DFT results

| Crystal | Case | Theory | Z*(Sr), mean [e] | Z*(Zr), mean [e] | Z*(O), mean [e] |
|---|---|---|---|---|---|
| 3.12 cat.% Sr-doped tetragonal ZrO2 (P42/nmc) with 1.56% compensating plus 1.56% uncompensated vacancies on the O sites | stress-free, one quasi-random Zr31SrO62 cell | r²SCAN+rVV10 | 2.60 | 5.37 | -2.73 |